Computed values

Compound; Case; Method; Remark; Energy to dissolve cubic bixbyite Gd2O3 in the host and precipitate monoclinic HfO2 [eV per Gd]
Pca2_1 HfO2 (111) slab in vacuum (6 cation layers); polar c axis, 1 OH⁻ and 1 H⁺ on the positive and negative faces respectively, doping 2 Gd_Hf and 1 O vacancy per 45 Å², dopants at the negative-face surface cation layer; r²SCAN on r²SCAN+rVV10 geometries; "not checked against measurements; includes a lasting rearrangement of the host"; -0.517